1. ordered In0.25Ga0.75Se [P3m1, #156]: HSE06@PBE computed minimum direct band gap 1.232 eV
2. ordered Si0.5Ge0.5 [P-6m2, #187], +1.6% biaxial strain in the (0001) plane, other dimensions held: PBE computed minimum direct band gap 0.301 eV